Computed values

| Crystal | Case | Method | Remark | Hf 4f7/2 BE (vs. E_vac of the adsorbate-free surface, one-point calibration to experiment) [eV] |
|---|---|---|---|---|
| hydroxylated monoclinic HfO2(001), with 7.6 bridging OH per nm² | surface Hf atom (bonded to 6 O, and to Cl of the adsorbate; 1.1 Å below the adsorbate-free surface's top heavy atom) beside the adsorbed product of the step O-H* + Si2Cl6 → O-Si(SiCl3)Cl2* + HCl (SiCl3 = trichlorosilyl), coverage 0.95 per nm² | HSE06 ΔSCF on r²SCAN+rVV10 geometries | its lab check passed, but had no case like this; its calibration, in a metal, may not carry over; the product may have lower forms; less sure for a transition metal in a compound | 21.28 |